First-principles data

| Crystal | System | Functional | Remark | Stable charge across the gap of Ge [e] |
|---|---|---|---|---|
| B replacing the dangling-bond Ge (backed by two Ge and one O) near GeO$_2$ on Ge(001) | 0.8 Å on the germanium side of interface no. 1 | HISS | one site in one model; shallow levels aren't counted | 0.00 |